Simulation summary

Task: estimate the r2SCAN+rVV10 result for Si impurity replacing Hf at the 180° DW on (010) in the polar o-phase (Pca2_1) of HfO2 (opposite tetragonal-mode signs in the two domains, no polar-layer offset (locally Pbca), q = 0, defect at nonpolar parent coordinates (0, 0, 0), 53 Å² of DW per defect) (remark: not checked against measurements).
Answer: defect–domain-wall binding energy (positive = attractive) 0.010 eV and unsigned energy difference of the defect between the two domains 0.000 eV

Q: What does PBEsol on r2SCAN geometries give for the model's 12 O atoms bonded to two Hf and one Ti in the monoclinic HfO2(010) in a stack of TiN(001)/m-HfO2(010)/TiN(001) (+7.5 O/nm²) (remark: atoms' shifts narrowly missed their lab check; one small model of the interface; the shift's zero is unsure by a few tenths of an eV)?
A: The mean initial-state O 1s binding energy relative to its average 3 to 5.5 Å from the metal electrode in (010)-oriented monoclinic HfO2 is -0.12 eV, the min ΔE_init(O 1s) relative to the mean binding energy 3–5.5 Å from the metal in monoclinic HfO2(010) is -0.29 eV and the maximum initial-state contribution to the O 1s chemical shift with respect to the average over monoclinic HfO2(010) sites 3 to 5.5 Å from the metal is 0.10 eV.

Task: estimate the r2SCAN on r2SCAN+rVV10 geometries result for a free-standing (-111) film of 6 cation layers cut from monoclinic (P21/c) HfO2 (bare, doped with 1 Si for Hf per 44 Å² cell, dopants in the middle layers) (remark: not checked against measurements).
Answer: Si incorporation energy with uptake of α-cristobalite SiO2 and release of monoclinic HfO2 2.258 eV per Si and abs. change in face-to-face E_vac offset (doped vs. undoped) 0.08 eV

Q: What does a mean-field microkinetic model on r2SCAN+rVV10//rev-vdW-DF2 (worse than guessing on published processes) give for thermally activated ALD of Mo on molybdenum (110) with a MoO2Cl2 half-cycle followed by the AlH3(N(CH3)3) half-cycle (doses: 10 Pa for 2 s then 100 Pa for 10 s, with 5 s purges) (remark: this model missed its lab check; saturation is unsure, as dense layers rebuild the surface; the cycles deposit an excess of the co-reactant's metal, with solid Al2O3 favoured; the co-reactant alone keeps depositing its own metal)?
A: The net number of Mo atoms deposited per unit area per cycle at 200 °C is 0.00 atoms/nm² and the net number of Mo atoms deposited per unit area per cycle at 400 °C is 0.00 atoms/nm².

Task: estimate the r2SCAN with half a core hole result for an O atom (neighbours Ga at 1.87 Å (which has 4 O), Zn at 1.99 Å (3 O), Zn at 2.14 Å (4 O), In at 2.17 Å (6 O)) in amorphous 1:1:2 indium-gallium-zinc oxide (defect-free, melt-quenched sample 2, broadened by 1 eV, energy scale aligned to the experimental peak of ZnO) (remark: not checked against measurements; a learned potential made the glass).
Answer: O K-edge XANES peak height (absolute cross section, peak 1 of 2) 1.04 Mb and absolute height of the 2nd of 2 peaks in the oxygen K-edge absorption spectrum 1.26 Mb

Q: What does HSE06 give for S on O's site in B-Nb2O5 [C2/c] (on the 8f site with 2 Nb neighbours at a mean 1.94 Å) (remark: a further charge may be stable)?
A: The q_max (stable charge states) is 6 e and the lowest thermodynamically stable charge state is 0.00 e.

Task: estimate the RPBE at r2SCAN's lattice result for the O-O pair (O_i–O_i) in 4H-SiC (4H polytype, charge 0, Cs symmetry, local vibrational mode: the highest of 4).
Answer: mode frequency (harmonic) 1133 1/cm

Q: What does RPBE-D3//r2SCAN+rVV10 give for AlCl3/AlN(10-10)-(NH2,H) with one NH2 on every top Al and one H on every top N (associative (non-dissociative) adsorption at 1.08 nm⁻²) (remark: not checked against measurements)?
A: The E_ad referenced to 0.5 Al2Cl6 is -1.62 eV.

Task: estimate the PBE0-D3(BJ) result for the gas-phase reaction V(SiMe3)4 → V(SiMe3)3 + SiMe3.
Answer: length of the V-Si bond to the dissociating ligand before dissociation 2.546 Å, sum of Wiberg-Mayer bond orders to the leaving ligand 0.81, relaxed bond force constant k_relaxed for the bond that dissociates 105 N/m, Σq_Bader over the atoms of the leaving ligand, reactant state -0.34 e and electronic dissociation energy to frozen fragments 183 kJ/mol

Task: estimate the RPBE on rescaled r2SCAN geometries result for interstitial O in CuAl2 [I4/mcm] (most stable site, O next to 4 Al, O taken from O2 gas) (remark: not checked against measurements).
Answer: energy of solution ΔE_sol (ZPE not included) -3.27 eV and solution energy including r2SCAN zero-point energy -3.23 eV

Task: estimate the r2SCAN+rVV10 result for SiMe3(OMe) adsorbed on hydroxylated monoclinic ZrO2(-111), with 4.5 bridging OH per nm² (associative (non-dissociative) adsorption at 0.75 nm⁻²) (remark: a bond of the surface opens).
Answer: E_def,surf 0.35 eV, energy cost of distorting the adsorbate from its free geometry to its adsorbed geometry 0.24 eV, interaction term of the adsorption energy, with adsorbate and surface in their deformed geometries -1.65 eV and nonlocal correlation contribution to the adsorption energy (dispersion) -0.45 eV

Q: What does ωB97M-V/SMD//B3LYP-D4 with 12 explicit outer waters give for the aqueous half-reaction [Au(OH)2(H2O)2]⁺ + 2 H⁺ + 2 e⁻ ⇌ [Au(H2O)2]⁺ + 2 H2O (remark: the method's mean absolute error on like measurements is 0.19 V)?
A: The E° vs SHE is 1.32 V.

Task: estimate the ωB97M-V//PBE0-D3(BJ) result for the gas-phase reaction SnCl4(NH2Me) → SnCl4 + MeNH2 (remark: not checked against measurements).
Answer: bond dissociation energy at 298 K (as an enthalpy) 78.0 kJ/mol, Gibbs free energy of reaction at 298 K and 1 bar 33 kJ/mol, Gibbs free energy of reaction at 500 K and 1 bar 2 kJ/mol and Gibbs free energy of reaction at 700 K and 1 bar -29 kJ/mol

Task: estimate the ωB97M-V//ωB97X-D3(BJ) result for gaseous PdF3⁻ (anion of: palladium trifluoride).
Answer: spin degeneracy of the electronic ground state 1

Task: estimate the RPBE//r2SCAN+rVV10 result for the reaction HF(g) → HF(surface, split or whole) on initially bare Si0.5Ge0.5(100), with buckled dimers (p(2×2)), after adsorbing 6.5 HF per nm² (surface unit cell of 1.23 nm²) (remark: r2SCAN+rVV10 missed its lab check on metals; a rebuilt layer, which a real surface needn't reach; one random arrangement of the alloy).
Answer: ΔE_r averaged over coverage from 0 to this value -1.55 eV and average reaction energy from 4.9 per nm² to this coverage -0.79 eV

Q: What does B2GP-PLYP-D3(BJ)//ωB97X-D3(BJ) give for the gas-phase dissociative electron attachment e⁻ + MgCl(OtBu) → Mg(OtBu) + Cl⁻ (remark: not checked against measurements)?
A: The thermochemical onset at 0 K is 1.21 eV.